Simulation summary

* C (space group Fd-3m), Al on C's site next to O on C's site, charge -1, Cs symmetry, atom: the defect's O, with 2 C and 1 Al as neighbours: PBEsol at r2SCAN's lattice Einstein frequency along the stiffest axis (all other atoms fixed) 934 1/cm
* bixbyite In2O3 (space group Ia-3, No. 206), defect pair of Si at the In position and Al at the In position (SiIn–AlIn), charge +1, C1 symmetry, atom: the defect's Al, with 5 O as neighbours: r2SCAN meta-GGA (remark: the structure may be metastable in r2SCAN; the defect has a further local mode, which wasn't calculated) Einstein frequency along the stiffest axis (all other atoms fixed) 439 1/cm, Einstein-oscillator wavenumber ν̃_E for one atom vibrating along its second-stiffest axis in an otherwise rigid lattice 415 1/cm, single-atom vibrational frequency in the softest direction with all other atoms frozen 350 1/cm
* β-SiC, Si self-interstitial (Si(i)), 3C polytype, charge +4, Td symmetry, atom: the defect's Si, with 4 C and 6 Si as neighbours: HSE06 at r2SCAN's lattice Einstein frequency along the stiffest axis (all other atoms fixed) 564 1/cm